a-SiO2 (4.1 OH/nm²), surface O atom (bonded to H and Si, and to Mo of the adsorbate; donating an H bond to O; 0.9 Å below the adsorbate-free surface's top heavy atom) beside reacted Mo(NMe2)4 (turned into C8H25MoN4 (with H from the slab, on O)), surface coverage 0.69 nm⁻²
functional: r2SCAN on r2SCAN+rVV10 geometries
remark: one small patch, and a learned potential made the glass; the surface is metastable, as it has a lower form; other products may be lower
O Bader charge (ground state): -1.50 e
Bader charge of O with the core hole (hole charge included): -0.92 e

adsorbed Ta(CH3O)2N on ε-TaN(10-11) (N termination)
functional: rev-vdW-DF2
net atoms-in-molecules (AIM) charge of the adsorbate: -0.82 e
ΔWF on adsorption, 1.12 nm² per adsorbate: -0.47 eV
wavenumber of the stiffest harmonic adsorbate mode: 3014 cm-1

bare Ru(0001), HfCl4 adsorbed on a full inhibitor layer of aniline (bound by aniline → C6H6N* + ½ H2; 1.9 per nm²), 1.57 nm² cell
functional: transition-state theory on r2SCAN+rVV10
remark: not checked against measurements; with estimated vibrations
molecular desorption activation energy from the local Arrhenius slope at 250 °C: 3.27 eV
log10 of the pre-exponential for desorption of the adsorbed molecule without reaction, in s⁻¹, at 250 °C: 17.6
log10 of the rate constant for non-dissociative desorption in s⁻¹ at 150 °C: -21.3
log10 of the rate constant for non-dissociative desorption in s⁻¹ at 250 °C: -13.9
log10 of the rate constant for non-dissociative desorption in s⁻¹ at 350 °C: -8.8

the reaction Mo(CH3C(CH2)(CH3)N)* → Mo* + CH3C(CH2)(CH3)N* on Si-terminated Mo3Si(110)
functional: RPBE//rev-vdW-DF2
remark: this method puts whole depositions too far uphill
ΔE_rxn (species adsorbed separately): 0.05 eV

low-density amorphous InGaZnO4 (5.24 g/cm³), O atom (bonded to 2 In and 1 Ga; 3.68 Å from the defect) at an O vacancy holding one H (charge -1; as H on metal; the missing O was bonded to 2 In and 2 Zn; nearest metals In at 1.5 Å, In at 2.1 Å, Zn at 2.5 Å, Zn at 2.6 Å and Ga at 3.9 Å)
functional: r2SCAN
remark: such values missed their lab check; a learned potential made the glass; metals trap two of the electrons, and in HSE06 such forms are almost never as stable as charge +1
¹⁷O quadrupole coupling C_Q (eQV_zz/h): 4.53 MHz
EFG asymmetry parameter η: 0.61

wurtzite GaN with Sr on 4.17% of the cation sites and Zr on 4.17% of the cation sites, stress-free, one quasi-random Ga44Sr2Zr2N48 cell
functional: HSE06
remark: not checked against measurements
thickness-mode electromechanical coupling coefficient kt²: 2.6 %

the gas-phase reaction W(OMe)5 → W(OMe)4 + OMe
functional: r2SCAN-D4//PBE0-D3(BJ)
remark: not checked against measurements
enthalpy of bond dissociation at 298 K: 304.5 kJ mol⁻¹

the gas-phase reaction NbOCl3 → NbOCl2 + Cl
functional: a collision-limit estimate on CCSD(T)//PBE0-D3(BJ)
remark: not checked against measurements
log10 of an upper bound on the high-pressure rate constant in s⁻¹ at 200 °C: -29.5
log10 of an upper bound on the high-pressure rate constant in s⁻¹ at 300 °C: -21.3
log10 of an upper bound on the high-pressure rate constant in s⁻¹ at 400 °C: -15.5

the gas-phase ion-pair formation e⁻ + AlHEt2 → AlHEt⁺ + C2H5⁻ + e⁻
functional: ωB97M-V//ωB97X-D3(BJ)
remark: not checked against measurements
0 K thermochemical threshold energy: 9.95 eV

silicon-rich hydrogenated amorphous silicon nitride (SiN:H) with 13% H (modelled as Si52N56H16), reaction Si-H + H2O → Si-OH + H2 of one molecule with one Si-H bond, at one 1.49 Å bond picked for a low transition state and for a low product, with the attacked Si bonded to 2 H and 2 N, and the leaving H to 1 Si
functional: r2SCAN on r2SCAN+rVV10 geometries
remark: barely checked against measurements; the glass is a bond-switching model; probably about 0.2 eV too low, to judge by coupled cluster on molecules
energy of the transition state with respect to the separated reactants (free molecule and glass): 1.14 eV
activation energy relative to the molecule's lowest-energy state next to the bond: 1.42 eV

Ir monomer on Co(10-10)
functional: RPBE
remark: the same calculation in r2SCAN+rVV10 missed its lab check on barriers
adatom migration barrier for hopping in the most favorable direction: 0.084 eV
second-lowest directional hopping barrier for surface diffusion: 1.145 eV
E_a for exchange with a surface atom: 0.871 eV

CH3CH(CH3)NCHCHNC(CH3)CH3* dissociation to CH3CH(CH3)NCHCHNC(CH2)CH3* + H* on the CoAl(110) surface exposing both Al and Co
functional: RPBE//rev-vdW-DF2
remark: the program warned about an electronic state
activation energy from the adsorbed reactant: 0.80 eV

monoclinic (P21/c) HfO2 with Y on 6.25% of the cation sites, Si on 3.12% of the cation sites and compensating vacancies on 1.56% of the O sites, stress-free, one quasi-random Hf29Y2SiO63 cell
functional: r2SCAN+rVV10
CN_eff(Y): 6.5
average length of bonds to Y: 2.245 Å
CN_eff(Hf): 6.5
average length of bonds to Hf: 2.119 Å
CN_eff(Si): 4.0
average length of bonds to Si: 1.677 Å

aqueous-phase reaction of Ge(OH)3-OH with F⁻ that breaks the Ge–O bond, associative attack at 1 molar etchant, with 3 more water molecules included explicitly
functional: B3LYP-D4/C-PCM
remark: this method missed its lab check
rise in G at 25 °C evaluated between the same two points as the ωB97M-V barrier: 66.2 kJ mol⁻¹

an isolated pair of neutral Ag and Ba atoms, lowest electronic state found, spin-unrestricted
functional: scalar-relativistic r2SCAN
remark: spin-contaminated, so the true ground state's may differ
twice the total spin projection (2S_z) at 0.6 Å: 3

Mo(110) with a terrace Cl density of 3.6 per nm², etch step *MoOCl2 + *Cl → MoOCl3(g) (the Mo is an adatom, and takes Cl from the terrace), 1.12 nm² surface cell
functional: RPBE//r2SCAN+rVV10
remark: not checked against measurements; a higher saddle may lie on the way; the open-shell product is less sure; the saddle may be that of another motion
maximum energy climb along the path through desorption, from any state to a later one: 3.39 eV